Computed values

LaNiGeN (space group P4/nmm) by PBEsol => elastic stiffness c33 263.8 GPa, elastic stiffness c44 74.15 GPa, νH 0.304, longitudinal sound velocity vl (polycrystalline) 5.428 km/s, aggregate shear-wave velocity VS 2.880 km/s, ΘD (elastic) 383.0 K